Computed values

Task: estimate the HSE06 result for boron nitride in F-43m (+1% [001] uniaxial strain).
Answer: calculated VBM–CBM gap 5.83 eV
Experimentally, unstrained BN (cubic, F-43m) has a band gap of 6.4 eV.

Task: estimate the BEEF-vdW result for ScCuAg in I4mm.
Answer: calculated VBM–CBM gap 0.00 eV

Q: What does rev-vdW-DF2 give for AlGaPBi in Cc?
A: The calculated VBM–CBM gap is 0.51 eV.

Task: estimate the PBEsol result for KLu2TaO6 in C2/m.
Answer: calculated VBM–CBM gap 3.79 eV

Task: estimate the vdW-DF-cx result for HfSc2Mn3Ge3 in Amm2.
Answer: calculated VBM–CBM gap 0.00 eV

Q: What does r²SCAN+D3(BJ)-ATM give for SiSSe in Cc?
A: The calculated VBM–CBM gap is 3.20 eV.

Task: estimate the GW (G0W0@PBEsol) result for BiSbTe5 in Cm (-2% uniaxial strain along [010]).
Answer: calculated VBM–CBM gap 0.83 eV

Q: What does AM05 give for Ba2Zn2Sb2O in P63/mmc (keeping the Sr2Zn2Sb2O lattice)?
A: The calculated VBM–CBM gap is 0.54 eV.

Task: estimate the SCAN+rVV10 result for Tl2SnZn2Te4 in C2/m.
Answer: calculated VBM–CBM gap 0.45 eV

Task: estimate the HSE06 result for lithium magnesium borate in P-1.
Answer: calculated VBM–CBM gap 6.66 eV

Task: estimate the HISS result for Sc2Cu2S2TeSe in Cm.
Answer: calculated VBM–CBM gap 1.58 eV

Q: What does MN15-L give for Rb2MnCl4Br2 in I4/mmm (keeping the K2MnCl4Br2 lattice)?
A: The calculated VBM–CBM gap is 0.48 eV.

Q: What does HSE06 give for ordered Sc0.875Ga0.125N in I4/mmm (keeping the Sc7InN8 lattice)?
A: The calculated VBM–CBM gap is 1.22 eV.

Q: What does HSE06 give for ordered CaS0.25Se0.75 in Pmmm?
A: The calculated VBM–CBM gap is 3.04 eV.

Q: What does r²SCANh give for SrZrN2 in R-3m?
A: The calculated VBM–CBM gap is 1.12 eV.

Q: What does HSE06 give for Y2Au3Zn in R-3m?
A: The calculated VBM–CBM gap is 0.00 eV.

Task: estimate the HISS result for Bi2As2STe5 in R3m (keeping the Bi2Sb2STe5 lattice).
Answer: calculated VBM–CBM gap 0.75 eV

Task: estimate the mBEEF result for LiAuH2 in R-3m (-1.5% [0001] uniaxial strain).
Answer: calculated VBM–CBM gap 0.72 eV

Q: What does HSE06 give for In2AlP2Bi in P-3m1?
A: The calculated VBM–CBM gap is 0.00 eV.

Q: What does optB86b-vdW give for Sr2H4SeS3 in Cm (uniaxial ε_[001] = -3%, ε⊥ = 0)?
A: The calculated VBM–CBM gap is 3.09 eV.

Q: What does HSE06 give for Al4NP3 in Cm?
A: The calculated VBM–CBM gap is 1.33 eV.

Q: What does HSE06 give for Na2InLaIBr5 in P1?
A: The calculated VBM–CBM gap is 3.99 eV.

Task: estimate the HSE06 result for Au3In2Sn in R32.
Answer: calculated VBM–CBM gap 0.00 eV

Q: What does PBEsol give for Cd2Pb2BiAs3 in C2?
A: The calculated VBM–CBM gap is 0.00 eV.

Task: estimate the DD-RSH-CAM result for chalcopyrite zinc silicon diarsenide (under an applied pressure of 1 GPa).
Answer: calculated VBM–CBM gap 1.76 eV
Measurements on ZnSiAs2 (chalcopyrite, I-42d) at ambient pressure find a band gap of 1.7 eV (298 K).

Task: estimate the HSE06 result for Ba2NbS2Se2 in I4/mmm.
Answer: calculated VBM–CBM gap 0.00 eV

Q: What does HSE06 give for Lu2ZrRh in P4/mmm?
A: The calculated VBM–CBM gap is 0.00 eV.

Q: What does HSE12s give for TiNiAs in P63/mmc?
A: The calculated VBM–CBM gap is 0.00 eV.

Q: What does HSE06 give for SrAl2 in I41/amd?
A: The calculated VBM–CBM gap is 0.00 eV.

Q: What does HSE06 give for FePdPt2 in P4/mmm (uniaxial ε_[110] = +1.5%, ε⊥ = 0)?
A: The calculated VBM–CBM gap is 0.00 eV.

Q: What does WC give for In2GaAsSb2 in P3m1 (-1.5% (0001) biaxial strain)?
A: The calculated VBM–CBM gap is 0.00 eV.

Q: What does LDA give for Zr2GeSi2 in C2/c?
A: The calculated VBM–CBM gap is 0.00 eV.